{"formula": "GaSe₂Y₃", "sg": "Immm", "xc": "r²SCAN", "Y–Ga nearest-neighbor distance [angstrom]": 2.88, "Y–Se nearest-neighbor distance [angstrom]": 2.91}
{"formula": "Sr3GeCl2", "sg": "Immm", "xc": "r2SCAN+rVV10", "Sr–Ge nearest-neighbor distance [angstrom]": 3.04, "Sr–Cl nearest-neighbor distance [angstrom]": 3.08}
{"formula": "BaGa₂Ni₂", "sg": "P2₁/c", "xc": "r²SCAN", "Ni–Ga nearest-neighbor distance [angstrom]": 2.33, "Ba–Ni nearest-neighbor distance [angstrom]": 3.11}
{"formula": "Ag₈BaTe₆", "sg": "R-3", "xc": "r2SCAN+rVV10", "Ag–Te nearest-neighbor distance [angstrom]": 2.75, "Ba–Te nearest-neighbor distance [angstrom]": 3.43}
{"formula": "Ag₆BaIn₄", "sg": "P-6", "xc": "r²SCAN", "Ag–In nearest-neighbor distance [angstrom]": 2.84, "nearest-neighbour spacing d(Ag–Ag) [angstrom]": 2.89, "Ba–Ag nearest-neighbor distance [angstrom]": 3.57}
{"formula": "Rh₈Sn", "sg": "I4/mmm", "xc": "r²SCAN", "nearest-neighbour spacing d(Rh–Rh) [angstrom]": 2.65, "Rh–Sn nearest-neighbor distance [angstrom]": 2.76}
{"formula": "C5H9NO3S", "sg": "P212121", "xc": "r2SCAN+rVV10", "H–N nearest-neighbor distance [angstrom]": 1.02, "H–O nearest-neighbor distance [angstrom]": 1.03, "C–H nearest-neighbor distance [angstrom]": 1.09, "C–O nearest-neighbor distance [angstrom]": 1.22, "H–S nearest-neighbor distance [angstrom]": 1.35}
{"formula": "GaIrTa", "sg": "P-62m", "xc": "r²SCAN", "Ir–Ga nearest-neighbor distance [angstrom]": 2.62, "Ta–Ir nearest-neighbor distance [angstrom]": 2.72}
{"formula": "Ga₂Mg₄Zn", "sg": "Cmcm", "xc": "r²SCAN", "Mg–Zn nearest-neighbor distance [angstrom]": 2.72, "Mg–Ga nearest-neighbor distance [angstrom]": 2.79}
{"formula": "KLiTl2Cl8", "sg": "I-4", "xc": "r2SCAN+rVV10", "Tl–Cl nearest-neighbor distance [angstrom]": 2.45, "Li–Cl nearest-neighbor distance [angstrom]": 2.76, "K–Cl nearest-neighbor distance [angstrom]": 3.00}
{"formula": "AlHf₂Zn₃", "sg": "Pmm2", "xc": "r²SCAN", "nearest-neighbour spacing d(Zn–Zn) [angstrom]": 2.46, "Zn–Al nearest-neighbor distance [angstrom]": 2.49, "Hf–Zn nearest-neighbor distance [angstrom]": 2.91}
{"formula": "C₁₀H₁₆Cl₄CoN₆O₂", "sg": "C2/c", "xc": "r2SCAN+rVV10", "N–H nearest-neighbor distance [angstrom]": 1.02, "C–H nearest-neighbor distance [angstrom]": 1.08, "C–O nearest-neighbor distance [angstrom]": 1.22, "C–N nearest-neighbor distance [angstrom]": 1.32, "H–Cl nearest-neighbor distance [angstrom]": 2.12, "Co–Cl nearest-neighbor distance [angstrom]": 2.25}
{"formula": "C3H5N9", "sg": "P-1", "xc": "r2SCAN+rVV10", "H–N nearest-neighbor distance [angstrom]": 1.02, "C–H nearest-neighbor distance [angstrom]": 1.09, "nearest-neighbour spacing d(N–N) [angstrom]": 1.28, "C–N nearest-neighbor distance [angstrom]": 1.32}
{"formula": "AuGeP", "sg": "R3m", "xc": "r²SCAN", "Au–P nearest-neighbor distance [angstrom]": 2.33, "Ge–P nearest-neighbor distance [angstrom]": 2.34}
{"formula": "Br₆CeLa", "sg": "Amm2", "xc": "r2SCAN+rVV10", "Ce–Br nearest-neighbor distance [angstrom]": 2.94, "La–Br nearest-neighbor distance [angstrom]": 2.97}
{"formula": "SrZnV2O7", "sg": "P21/c", "xc": "r²SCAN", "V–O nearest-neighbor distance [angstrom]": 1.65, "Zn–O nearest-neighbor distance [angstrom]": 1.95, "Sr–O nearest-neighbor distance [angstrom]": 2.52}
{"formula": "Mn₄NbTa₃", "sg": "Pmmm", "xc": "r²SCAN", "Ta–Mn nearest-neighbor distance [angstrom]": 2.63, "Nb–Mn nearest-neighbor distance [angstrom]": 2.64}
{"formula": "CH₅N₇O₃", "sg": "C2/c", "xc": "r2SCAN+rVV10", "H–N nearest-neighbor distance [angstrom]": 1.01, "O–N nearest-neighbor distance [angstrom]": 1.24, "nearest-neighbour spacing d(N–N) [angstrom]": 1.26, "C–N nearest-neighbor distance [angstrom]": 1.31}
{"formula": "TlAg2RuCl8", "sg": "P2/m", "xc": "r2SCAN+rVV10", "Ru–Cl nearest-neighbor distance [angstrom]": 2.35, "Tl–Cl nearest-neighbor distance [angstrom]": 2.57, "Ag–Cl nearest-neighbor distance [angstrom]": 2.64}
{"formula": "CeNi₂Si₂", "sg": "I4/mmm", "xc": "r²SCAN", "Ni–Si nearest-neighbor distance [angstrom]": 2.31, "Ce–Si nearest-neighbor distance [angstrom]": 3.10}
{"formula": "C₂₆H₂₂Br₂N₂O₂", "sg": "P-1", "xc": "r2SCAN+rVV10", "H–O nearest-neighbor distance [angstrom]": 1.00, "C–H nearest-neighbor distance [angstrom]": 1.08, "C–O nearest-neighbor distance [angstrom]": 1.33, "C–N nearest-neighbor distance [angstrom]": 1.34, "nearest-neighbour spacing d(C–C) [angstrom]": 1.37, "H–Br nearest-neighbor distance [angstrom]": 2.12}
{"formula": "AuLaOTe", "sg": "Cmme", "xc": "r²SCAN", "La–O nearest-neighbor distance [angstrom]": 2.42, "Au–Te nearest-neighbor distance [angstrom]": 2.65}
{"formula": "Ge₃WY", "sg": "P6₃/mmc", "xc": "r²SCAN", "nearest-neighbour spacing d(Ge–Ge) [angstrom]": 2.49, "W–Ge nearest-neighbor distance [angstrom]": 2.58, "Y–Ge nearest-neighbor distance [angstrom]": 3.14}
{"formula": "Ag5(AsO4)Se", "sg": "P4/nmm", "xc": "r²SCAN", "As–O nearest-neighbor distance [angstrom]": 1.70, "Ag–O nearest-neighbor distance [angstrom]": 2.36, "Ag–Se nearest-neighbor distance [angstrom]": 2.57}